Simulation summary

The reaction O-H* + Y(MeCp)3 → O-Y(MeCp)2* + MeCpH (first ligand exchange) on hydroxylated α-cristobalite SiO2(101) with 4.9 single silanols per nm² (1.63 nm² cell) was studied in r2SCAN+rVV10, where its transition-state interatomic distance of the H–C bond made in the reaction equals 1.36 angstrom, its transition-state interatomic distance of the Y–O bond made in the reaction equals 2.30 angstrom, its TS bond length of the O–H bond that is cleaved equals 1.28 angstrom, its length of the shortest of 5 scissile Y–C bonds in the TS geometry equals 2.75 angstrom, its length of the longest of 5 scissile Y–C bonds in the TS geometry equals 3.06 angstrom and its lower bound on ν‡ (imaginary mode, absolute value) equals 1109 cm⁻¹.